tetragonal RhPt3 [P4/mmm] by r2SCAN => states at Fermi level with spin-orbit coupling 1.22 per eV per atom, cohesive energy with spin-orbit coupling 5.20 eV/atom